Compound; Symmetry; System; Functional; Remark; Result
terbium disulfide (TbS2); P2_1/c; -; r²SCAN; -; "square root of the per-axis mean-square displacement (MSD) of Tb at 298 K 0.081 angstrom; square root of the per-axis mean-square displacement (MSD) of S at 298 K 0.085 angstrom"
ZnBa2SbN; P2_1/m; -; r2SCAN+rVV10; -; "highest phonon frequency ω_max 614 cm⁻¹; highest long-wavelength LO phonon frequency ωLO 614 cm⁻¹; DOS-weighted average phonon frequency ωav 152 cm⁻¹; TD derived from the average phonon frequency 292 K; width of the widest forbidden frequency range between phonon bands 244 cm⁻¹; zero-point energy correction 28.3 meV per atom"
KH4C2PO6; P2_1; conduction electrons; HSE06 + SOC; The electrons are so heavy that they may hop rather than move in bands, which the calculation assumes; "thermoelectric power at room temperature and a carrier density of 1e+18 cm⁻³ -736 μV K⁻¹; thermoelectric power at room temperature and a carrier density of 1e+19 cm⁻³ -538 μV K⁻¹; thermoelectric power at room temperature and a carrier density of 1e+20 cm⁻³ -341 μV K⁻¹; thermoelectric power at room temperature and a carrier density of 1e+21 cm⁻³ -153 μV K⁻¹"
copper(I) thiocyanate (CuSCN); P6_3mc; -; r²SCAN; -; "Cu-projected mean phonon frequency 123 cm⁻¹; C-projected mean phonon frequency 722 cm⁻¹; N-projected mean phonon frequency 557 cm⁻¹; S-projected mean phonon frequency 297 cm⁻¹"